DFT results

We ran transition-state theory on optB88-vdW//r2SCAN+rVV10 on the reaction Hf(NMe2)4 → Hf(NMe2)3* + NMe2* (Hf(NMe2)4 = tetrakis(dimethylamido)hafnium) at a full inhibitor layer of 2,2,6,6-tetramethyl-3,5-heptanedione (enol) (bound by Hthd → C11H19O2* + ½ H2; 1.3 per nm²) on bare W(110) surface (supercell area 1.48 nm², p_gas = 10 Pa) (remark: not checked against measurements; the product can fall back, so it assumes a further step that takes 1 s; with estimated vibrations) and found that its log10(r_net / s⁻¹) per site at 150 °C, competing reactions neglected is -19.8, its log10(r_net / s⁻¹) per site at 250 °C, competing reactions neglected is -19.8 and its log10(r_net / s⁻¹) per site at 350 °C, competing reactions neglected is -19.8. We ran RPBE//rev-vdW-DF2 on RuO4 on Al-terminated RuAl(100) with 14.9 preadsorbed Al atoms per nm² (slab cell with a surface area of 1.07 nm²) (remark: the same calculation in rev-vdW-DF2 missed its lab check on clean surfaces; the surface itself rearranges; an adsorbed state may be short-lived; it may split as it lands; the layer is metastable) and found that its E_ads (negative if bound) is -7.62 eV and its change in adsorption energy relative to the clean surface (positive = weaker binding) is -1.38 eV. We ran GGA-PBEsol on the band of the Ge-H stretch of GeH2 bonded to two Si (the higher in wavenumber of 2 such; one mode per cell) at the reacting site before the step Cl* + H* → HCl(g) (with one atom from each of two neighbouring top atoms that aren't dimerised (SiH-Cl and GeH-H); each site atom also has an outer H) on otherwise H-covered Si(001)-2×1 (2.4 nm² cell) (remark: not checked against measurements; rough, from few k-points) and found that its in-plane infrared intensity I_x + I_y per cell is 22 km/mol. We ran DD-PBE0 on HSE06 geometries on the point defect Cr_Si in α-quartz silica [P3_221] (charge 0, spin 1, about C2 symmetry, nucleus: O with 2 Si at 1.61 to 1.62 Å, 3.53 Å from the atom with the most spin, mean of 2 alike) and found that its ¹⁷O A_iso is -0.42 MHz, its anisotropic ¹⁷O hyperfine coupling constant b (A∥ = a + 2b) is -0.28 MHz, its nuclear quadrupole coupling constant of ¹⁷O is -5.51 MHz and its ∫(ρ↑ − ρ↓) dV over the atom's Voronoi cell is 0.001 electrons. When the dissociative (e,2e) ionization of gas-phase TiF(NH2) to NH2⁺ and neutral TiF is calculated with r2SCAN-D4//ωB97X-D3(BJ) (remark: not checked against measurements), the thermodynamic threshold (T = 0 K) is 15.03 eV. We ran TASK on H_i near the a-Al2O3/a-In3GaZn2O8 interface (0.5 Å inside a-In3GaZn2O8 from interface 1, coordinated by 1 O (q = +1) or by 1 Ga and 1 Zn (q = -1)) (remark: one site in one model; a metastable level in HSE06; the same calculation in HSE06 missed its lab check) and found that its thermodynamic transition level ε(0/-1) relative to the valence band maximum of amorphous In3GaZn2O8 is 1.06 eV. We ran r2SCAN+rVV10//rev-vdW-DF2 on the reaction Ir(cod)(Cp)* → Ir(cyclo[CCH2CH2CHCHCH2CH2CH])(Cp)* + H* on Ir(111) (cod: 1,5-cyclooctadiene) (remark: this method puts whole depositions too far uphill) and found that its reaction energy for separately adsorbed reactants and products is -3.00 eV. When the gas-phase dissociative electron attachment e⁻ + Ru(MeCp)H → Ru(MeCp)⁻ + H is calculated with B2GP-PLYP-D3(BJ)//ωB97X-D3(BJ) (remark: not checked against measurements; a ground state's spin is unsure), the thermodynamic threshold (T = 0 K) is 2.71 eV. When the silyl-transfer reaction ZnCl2 + SiHCl3 → Zn(SiCl3)Cl + HCl in the gas phase is calculated with ωB97X-D3(BJ), the entropy change from separated reactants to the transition state on the singlet potential energy surface at 298 K and 1 bar is -125.6 J/(mol K) and the zero-point vibrational energy contribution to the enthalpy of activation from separated reactants along the singlet path is -5.4 kJ/mol. We ran r2SCAN ΔSCF on r2SCAN+rVV10 geometries on a surface Si atom (bonded to Si and 2 Ge, and to O of the adsorbate; 0.1 Å below the adsorbate-free surface's top heavy atom) beside reacted HCOOH (turned into CH3O2 (with H from the slab, on Si)) on Si0.5Ge0.5(100)-(2×1), with one H on each dimer atom (coverage 0.82 per nm²) (remark: one random arrangement of the alloy; other products may be lower) and found that its E_B(Si 2p3/2) (adsorbate-free surface E_vac = 0, calibrated to one experimental line) is 104.78 eV, its Si 2p3/2 chemical shift referenced to the substrate's own Si 2p3/2 line is 0.83 eV, its ΔBE_initial(Si 2p3/2) vs. substrate peak is 0.48 eV and its final-state component of the Si 2p3/2 CLS (referenced to the substrate line) is 0.35 eV. We ran r2SCAN ΔSCF on an Al atom (bonded to 1 O at 1.83 Å and 6 Ti at 2.71 to 3.16 Å; in the electrode's outer plane) in a stack of amorphous HfO2 film with Ti3AlC(001) top and bottom electrodes (remark: atoms' shifts narrowly missed their lab check; one small model of the interface; the stack's own moments are left out; the frozen core made Al's shifts 12% off in test molecules) and found that its relative Al 2p binding energy (mean line inside the electrode set to zero) is 0.51 eV. We ran HSE on molecular N2 at an interstitial site in a-In-Zn-O (In:Zn atomic ratio 1:2) (next to a void, where at charge 0 it settles as molecular N2, both N atoms lacking metal bonds, Fermi level at the bottom of the conduction band, N2 gas as the reference state) (remark: a learned potential made the glass; not checked against measurements; without dispersion; one site in one model) and found that its energy of formation for charge state 0 is 1.61 eV. We ran r2SCAN+rVV10//rev-vdW-DF2 on the reaction Ti(CH3)Cp2* → Ti(CH3)(Cp)* + (Cp)* on Al-terminated Al3Ti(110) (remark: this method puts whole depositions too far uphill) and found that its reaction energy for separately adsorbed reactants and products is -0.10 eV. We ran PBEsol on HSE06 geometries on interstitial Al in wurtzite AlN [P63mc] (charge +2, spin 1/2, about C3v symmetry, nucleus: N with 4 Al at 1.88 to 1.90 Å, 2.71 Å from the atom with the most spin, mean of 3 alike) (remark: this charge is never the stable one; the sign means little, as η is near 1) and found that its ¹⁴N NQCC is 0.15 MHz. We ran PBE0-D3(BJ)//ωB97X-D3(BJ) on the gas-phase ion-pair formation e⁻ + Ga(OH)3 → Ga(OH)2⁺ + OH⁻ + e⁻ (remark: not checked against measurements) and found that its thermodynamic threshold (T = 0 K) is 10.39 eV. We ran RPBE//rev-vdW-DF2 on CCCCC* → CCCC* + C* on Mo(321) and found that its intrinsic activation energy of the surface step, from the adsorbed reactant is 0.73 eV. We ran r²SCAN on the point defect Si_B in h-boron nitride [P6_3/mmc] (at the measured lattice, charge +1, atom: B with 3 N at 1.43 to 1.53 Å, 2.7 Å from the defect) and found that its B Bader charge q (ground state) is 2.21 e and its shift in the QTAIM atomic charge of B from its value in the defect-free crystal is -0.01 e. When gaseous Mn(CO)⁻ (quintet, anion of: carbonylmanganese) is calculated with ωB97X-D3(BJ), the charge on the Mn atom from Hirshfeld population analysis (HPA) is -0.60 e, the q_Hirshfeld(CO) is -0.40 e, the net Hirshfeld spin population at the Mn site is 4.57 and the integrated spin density on the CO ligand (Hirshfeld partitioning) is -0.56. We ran r2SCAN on r2SCAN+rVV10 geometries on a vacuum-separated ZrO2 (100) slab containing 8 cation planes and constructed from the tetragonal structure (space group P42/nmc) (orientation given for a 3.6 × 3.6 × 5.2 Å bulk cell, each surface carrying 3 adsorbed NH3 per 37 Å²) (remark: not checked against measurements; some molecules are loosely bound and turn easily; sensitive to the arrangement of H) and found that its absolute difference in E_vac between the top and bottom surfaces is 0.02 eV. When the point defect Ge_i in Ge (germanium) (at the measured lattice, charge +1, spin 1/2, about Cs symmetry, nucleus: Ge with 6 Ge at 2.47 to 2.88 Å, part of the defect, 2.49 Å from the atom with the most spin) is calculated with PBEsol on HSE06 geometries (remark: this charge is never the stable one), the ∫(ρ↑ − ρ↓) dV over the atom's Voronoi cell is 0.043 electrons. When the reaction CH3NH2* → CH3NH* + H* on N-terminated ε-TaN(10-11) is calculated with harmonic transition-state theory on r2SCAN+rVV10//rev-vdW-DF2 (remark: the same calculation in rev-vdW-DF2 missed its lab check on barriers), the log10 of the forward rate constant in s⁻¹ at 200 °C is 5.3, the log10 of the forward rate constant in s⁻¹ at 300 °C is 6.6, the log10 of the forward rate constant in s⁻¹ at 400 °C is 7.6, the log10 of the site-normalized backward rate constant in s⁻¹ at unit coverages, 300 °C is -4.2 and the log10 of the reaction probability per incident gas molecule at 300 °C is 0.0. When the V_O-Si_Al associate in α-alumina (charge 0, spin 1/2, about C1 symmetry, nucleus: Si with 3 O at 1.78 to 1.93 Å, part of the defect and with the most spin) is calculated with r2SCAN on HSE06 geometries (remark: this charge is never the stable one; the isotropic part lacks core polarization), the isotropic ²⁹Si hyperfine parameter A_iso is -1688 MHz and the axial component b of the ²⁹Si hyperfine tensor (A∥ = a + 2b) is -15.2 MHz. We ran RPBE ΔSCF on r2SCAN+rVV10 geometries on a Ga atom (bonded to 3 C, and to 3 Ru of the surface) of intact adsorbed GaEt3 on bare Ru(0001) (coverage 0.99 per nm²) (remark: not checked against measurements; at best metastable, as a reacted form is lower) and found that its core-level Ga 2p3/2 binding-energy shift (relative to Ga bonded to 3 C in gaseous GaEt3, after adding the adsorbate-free surface's work function) is -1.78 eV. We ran r2SCAN with semicore states on an O atom (bonded to 1 Ga and 2 Zn at 1.86 to 1.95 Å) in amorphous InGaZnO4 of low density (5.53 g/cm³) (defect-free, quenched sample 5) (remark: such values missed their lab check; a learned potential made the glass) and found that its nuclear quadrupole coupling constant C_Q of ¹⁷O is 3.48 MHz.